O2Ti-II [Pbcn], (001)-oriented surface, 9.8 Å thick by DFT (LDA) (remark: doubtful: it includes the strain energy of another functional's geometry) => γ_surf 1.41 J m⁻²; vs expt.: O2Ti (rutile, P42/mnm): mean surface energy = 2.2 J/m² (anhydrous surface)
IrNiGeSi [Pmm2], (110) surface, 4.5 Å film by DFT-PBEsol => γ_surf 1.26 J m⁻²